When the gas-phase ligand exchange Al(CH3CH(CH3)O)(CH3)2 + SiCl(CH3)3 → Al(CH3CH(CH3)O)(CH3)Cl + Si(CH3)4 is calculated with transition-state theory with Eckart tunneling on ωB97M-V//ωB97X-D3(BJ) (remark: not checked against measurements), the log10 of the reaction probability per collision (100 °C, high-pressure limit) is -18.9, the log10 of the reaction probability per collision (200 °C, high-pressure limit) is -16.4, the log10 of the reaction probability per collision (300 °C, high-pressure limit) is -14.8 and the log10 of the reaction probability per collision (400 °C, high-pressure limit) is -13.7.
We ran transition-state theory with Eckart tunneling on ωB97M-V//ωB97X-D3(BJ) on the homogeneous gas reaction in which Sn(CH3)4 and Si2H6 swap ligands to yield SnH(CH3)3 and CH3SiH2SiH3 (remark: not checked against measurements) and found that its log10 of the reaction probability per collision (100 °C, high-pressure limit) is -39.1, its log10 of the reaction probability per collision (200 °C, high-pressure limit) is -31.8, its log10 of the reaction probability per collision (300 °C, high-pressure limit) is -27.1 and its log10 of the reaction probability per collision (400 °C, high-pressure limit) is -23.8.
We ran transition-state theory with Eckart tunneling on ωB97M-V//ωB97X-D3(BJ) on the gas-phase reaction Mo(cyclo[CH2CHCHCHCHCHCH])(CO)2 + Si(OH)(OSiH3)3 → MoH(OSi(OSiH3)3)(cyclo[CH2CHCHCHCHCHCH])(CO)2 (second reactant: a molecular model of a lone silanol; surface modeled: silica) (remark: not checked against measurements; overstated, as the saddle lies below the reactants) and found that its log10 of the reaction probability per collision (100 °C, high-pressure limit) is -6.8, its log10 of the reaction probability per collision (200 °C, high-pressure limit) is -7.0, its log10 of the reaction probability per collision (300 °C, high-pressure limit) is -7.1 and its log10 of the reaction probability per collision (400 °C, high-pressure limit) is -7.2.
We ran transition-state theory with Eckart tunneling on ωB97M-V//ωB97X-D3(BJ) on the gas-phase protolysis Sc(MeCp)3 + HI → Sc(MeCp)2I + MeCpH (MeCpH: 1-methylcyclopentadiene) (remark: this method missed its lab check on rates) and found that its log10 of the reaction probability per collision (100 °C, high-pressure limit) is -6.4, its log10 of the reaction probability per collision (200 °C, high-pressure limit) is -6.0, its log10 of the reaction probability per collision (300 °C, high-pressure limit) is -5.7 and its log10 of the reaction probability per collision (400 °C, high-pressure limit) is -5.5.
When the gas-phase proton-transfer reaction SiI2(OCH3)2 + HI → SiI3OCH3 + CH3OH is calculated with transition-state theory with Eckart tunneling on ωB97M-V//ωB97X-D3(BJ) (remark: this method missed its lab check on rates), the log10 of the reaction probability per collision (100 °C, high-pressure limit) is -17.2, the log10 of the reaction probability per collision (200 °C, high-pressure limit) is -14.5, the log10 of the reaction probability per collision (300 °C, high-pressure limit) is -12.8 and the log10 of the reaction probability per collision (400 °C, high-pressure limit) is -11.6.
We ran transition-state theory with Eckart tunneling on ωB97M-V//ωB97X-D3(BJ) on the gas-phase silylation reaction Ti(CH3)Cl3 + SiHCl3 → Ti(SiCl3)(CH3)Cl2 + HCl (remark: not checked against measurements) and found that its log10 of the reaction probability per collision (100 °C, high-pressure limit) is -33.4, its log10 of the reaction probability per collision (200 °C, high-pressure limit) is -27.6, its log10 of the reaction probability per collision (300 °C, high-pressure limit) is -23.8 and its log10 of the reaction probability per collision (400 °C, high-pressure limit) is -21.1.
When the gas-phase protolysis WOCl4 + CH3C(O)OH → WO(CH3C(O)O)Cl3 + HCl is calculated with transition-state theory with Eckart tunneling on ωB97M-V//ωB97X-D3(BJ) (remark: this method missed its lab check on rates; overstated, as the saddle lies below the reactants), the log10 of the reaction probability per collision (100 °C, high-pressure limit) is -2.8, the log10 of the reaction probability per collision (200 °C, high-pressure limit) is -3.3, the log10 of the reaction probability per collision (300 °C, high-pressure limit) is -3.6 and the log10 of the reaction probability per collision (400 °C, high-pressure limit) is -3.8.
We ran transition-state theory with Eckart tunneling on ωB97M-V//ωB97X-D3(BJ) on the gas-phase protolysis In(CH3)(NH2)2 + NH3 → In(NH2)3 + CH4 (remark: this method missed its lab check on rates) and found that its log10 of the reaction probability per collision (100 °C, high-pressure limit) is -18.5, its log10 of the reaction probability per collision (200 °C, high-pressure limit) is -15.7, its log10 of the reaction probability per collision (300 °C, high-pressure limit) is -13.8 and its log10 of the reaction probability per collision (400 °C, high-pressure limit) is -12.4.
We ran transition-state theory with Eckart tunneling on ωB97M-V//ωB97X-D3(BJ) on the gas-phase protolysis SiF2(CH3)(N(CH3)2) + HF → SiF3N(CH3)2 + CH4 (remark: this method missed its lab check on rates) and found that its log10 of the reaction probability per collision (100 °C, high-pressure limit) is -22.8, its log10 of the reaction probability per collision (200 °C, high-pressure limit) is -19.1, its log10 of the reaction probability per collision (300 °C, high-pressure limit) is -16.6 and its log10 of the reaction probability per collision (400 °C, high-pressure limit) is -14.9.
We ran transition-state theory with Eckart tunneling on ωB97M-V//ωB97X-D3(BJ) on the vapor-phase abstraction reaction of B(CH3)3 with chlorine atoms producing B(CH2)(CH3)2 and HCl (remark: a lower saddle may exist; overstated, as the saddle lies below the reactants) and found that its log10 of the reaction probability per collision (100 °C, high-pressure limit) is -0.4, its log10 of the reaction probability per collision (200 °C, high-pressure limit) is -0.7, its log10 of the reaction probability per collision (300 °C, high-pressure limit) is -0.9 and its log10 of the reaction probability per collision (400 °C, high-pressure limit) is -1.0.
We ran transition-state theory with Eckart tunneling on ωB97M-V//ωB97X-D3(BJ) on the gas-phase reaction Ru(EtCp)(dmpd) + Si(NH2)4 → Ru(dmpd)(NH2) + Si(NH2)3(cyclo[C(CH2CH3)CHCHCHCH]) (second reactant: a molecular model of an amino group; surface modeled: silicon nitride; dmpd: 2,4-dimethylpentadienyl) (remark: not checked against measurements; another of the model's groups binds in the highest saddle, which may lie too low; a lower saddle may exist) and found that its log10 of the reaction probability per collision (100 °C, high-pressure limit) is -41.0, its log10 of the reaction probability per collision (200 °C, high-pressure limit) is -32.4, its log10 of the reaction probability per collision (300 °C, high-pressure limit) is -28.0 and its log10 of the reaction probability per collision (400 °C, high-pressure limit) is -24.9.
When the gas-phase addition Mo((CH3)3CN)2Cl2 + HCl → Mo((CH3)3CNH)((CH3)3CN)Cl3 is calculated with transition-state theory with Eckart tunneling on ωB97M-V//ωB97X-D3(BJ) (remark: not checked against measurements; may be far slower at low pressure), the log10 of the reaction probability per collision (100 °C, high-pressure limit) is -6.2, the log10 of the reaction probability per collision (200 °C, high-pressure limit) is -5.8, the log10 of the reaction probability per collision (300 °C, high-pressure limit) is -5.6 and the log10 of the reaction probability per collision (400 °C, high-pressure limit) is -5.4.
We ran transition-state theory with Eckart tunneling on ωB97M-V//ωB97X-D3(BJ) on the gas-phase proton-transfer reaction SiH2Cl2 + HBr → SiH2BrCl + HCl (remark: this method missed its lab check on rates) and found that its log10 of the reaction probability per collision (100 °C, high-pressure limit) is -23.9, its log10 of the reaction probability per collision (200 °C, high-pressure limit) is -19.6, its log10 of the reaction probability per collision (300 °C, high-pressure limit) is -16.7 and its log10 of the reaction probability per collision (400 °C, high-pressure limit) is -14.7.
When the gas-phase oxidative addition PtCl2(CO)2 + PH3 → PtH(PH2)Cl2(CO)2 is calculated with transition-state theory with Eckart tunneling on ωB97M-V//ωB97X-D3(BJ) (remark: this method missed its lab check on rates; may be far slower at low pressure), the log10 of the reaction probability per collision (100 °C, high-pressure limit) is -23.3, the log10 of the reaction probability per collision (200 °C, high-pressure limit) is -19.3, the log10 of the reaction probability per collision (300 °C, high-pressure limit) is -16.6 and the log10 of the reaction probability per collision (400 °C, high-pressure limit) is -14.7.
When the gas-phase protolysis SiH(CH3)3 + CH3CH2OH → SiH(CH3)2(OCH2CH3) + CH4 is calculated with transition-state theory with Eckart tunneling on ωB97M-V//ωB97X-D3(BJ) (remark: this method missed its lab check on rates), the log10 of the reaction probability per collision (100 °C, high-pressure limit) is -29.0, the log10 of the reaction probability per collision (200 °C, high-pressure limit) is -24.1, the log10 of the reaction probability per collision (300 °C, high-pressure limit) is -20.8 and the log10 of the reaction probability per collision (400 °C, high-pressure limit) is -18.5.
When the gas-phase protolysis Ir(acac)3 + HI → Ir(acac)2I + Hacac (Hacac: acetylacetone (enol), acac: acetylacetonate) is calculated with transition-state theory with Eckart tunneling on ωB97M-V//ωB97X-D3(BJ) (remark: this method missed its lab check on rates), the log10 of the reaction probability per collision (100 °C, high-pressure limit) is -16.7, the log10 of the reaction probability per collision (200 °C, high-pressure limit) is -13.9, the log10 of the reaction probability per collision (300 °C, high-pressure limit) is -12.1 and the log10 of the reaction probability per collision (400 °C, high-pressure limit) is -10.9.